With HSE06 hybrid DFT, we obtain for a Hf–H defect pair (Hf_Y–H_i) in C-type yttria (charge -1, spin 1/2, on the Y site with 6 O at a mean 2.28 Å, about C1 symmetry, nucleus: O with 4 Y at 2.22 to 2.29 Å, 4.46 Å from the atom with the most spin) an isotropic ¹⁷O hyperfine coupling a of -14.4 MHz, an axial ¹⁷O hyperfine coupling b (A∥ = a + 2b) of -3.46 MHz, a quadrupole coupling eQVzz/h of ¹⁷O of -0.91 MHz, a field-gradient asymmetry η of 0.85, a net spin on the atom (in its Voronoi cell) of 0.065 electrons and a net s spin on the atom (in its PAW sphere) of 0.002 electrons.

Calculations on an O atom (bonded to 4 Zn; 2.57 Å from the defect) at interstitial H (charge -1; as H on metal; nearest metals Zn at 1.6 Å, Zn at 1.7 Å, Zn at 2.9 Å, Zn at 3.2 Å and Zn at 3.2 Å) in amorphous In-Zn mixed oxide with a molar In-to-Zn ratio of 1:5 with LAK on r²SCAN geometries (remark: such values missed their lab check; a learned potential made the glass; usually not the lowest form at this charge; includes a lasting rearrangement of the glass) yield a quadrupole coupling C_Q of ¹⁷O of 2.13 MHz.

With LAK on r²SCAN geometries, we obtain for an O atom (bonded to 2 Ga and 1 Zn; 3.00 Å from the defect) at an O vacancy with one H 2.1 Å away (charge -1; as H on metal; the missing O was bonded to 3 Ga; the metals nearest to the vacant site are Ga at 1.5 Å, Ga at 1.7 Å, Ga at 2.5 Å, Ga at 3.5 Å and Zn at 3.5 Å) in amorphous Ga-Zn mixed oxide with a molar Ga-to-Zn ratio of 5:1 (remark: such values missed their lab check; a learned potential made the glass; metals trap two of the electrons) a quadrupole coupling C_Q of ¹⁷O of 2.24 MHz.

With rev-vdW-DF2, we obtain for the band of the O-H stretch of hydrogen-bonded OH bonded to Si and Zr (one mode per cell) at the reacting site after the step O-SiMe3* + ZrCl4 → O-ZrCl3* + SiMe3Cl (earlier: SiMe3(NMe2) binds at O-H and loses NMe2 as HNMe2) on α-cristobalite SiO2(101) surface with 4.9 single silanol groups per nm² (slab model with a cell area of 1.6 nm²) (remark: not checked against measurements; the product may have lower forms) an infrared intensity (per cell, field normal to the surface) of 0.1 km/mol.

With harmonic transition-state theory on r²SCAN+rVV10//rev-vdW-DF2, we obtain for the reaction Ru(CO)2* → Ru(CO)* + CO* on Al/Ru-terminated RuAl(110) (remark: the same calculation in rev-vdW-DF2 missed its lab check on barriers; the slab's lower magnetic state isn't used) a log10 of the forward rate constant in s⁻¹ (200 °C) of 8.8, a log10 of the forward rate constant in s⁻¹ (300 °C) of 9.6, a log10 of the forward rate constant in s⁻¹ (400 °C) of 10.2 and a log10 of the backward rate constant in s⁻¹ (300 °C, per site at unit coverages) of 12.7.

With DD-PBE0 on HSE06 geometries, we obtain for a substitutional Co impurity at the Al site in aluminum nitride (charge -2, spin 1, about C1 symmetry, nucleus: Al with 4 N at 1.81 to 1.92 Å, 3.15 Å from the atom with the most spin) (remark: the isotropic part lacks core polarization) an isotropic ²⁷Al hyperfine coupling a of 3.63 MHz and an axial ²⁷Al hyperfine coupling b (A∥ = a + 2b) of 0.65 MHz.

Calculations on GaP (F-43m) with Be replacing 1.56% of the Ga atoms (3.9×10²⁰ cm⁻³) (periodically doped with neutral impurities, r2SCAN cell parameters from before doping, excluding SOC) with LAK on r²SCAN geometries (remark: not checked against measurements) yield a Fermi level below the valence band edge of 0.130 eV and a Fermi level below the conduction band edge of 2.374 eV.

Calculations on an O atom (neighbours Ga at 1.81 Å (which has 4 O), Ga at 1.83 Å (4 O), Zn at 1.93 Å (4 O); 2.66 Å from the defect) at interstitial H (charge -1; as H on metal; nearest metals In at 1.8 Å, In at 2.2 Å, Ga at 2.7 Å, Zn at 2.8 Å and Ga at 2.9 Å) in amorphous In-Ga-Zn-O (In:Ga:Zn = 2:1:2) with r2SCAN meta-GGA (remark: not checked against measurements; a learned potential made the glass; usually not the lowest form at this charge; without the cell's charged background, about 0.2 eV higher per unit of positive charge; with the core hole its sign may differ) yield an initial-state O 1s binding-energy shift (relative to its element's mean in the defect-free film) of -0.14 eV and an initial-state O 1s binding-energy shift (relative to the same atom without the defect) of -0.55 eV.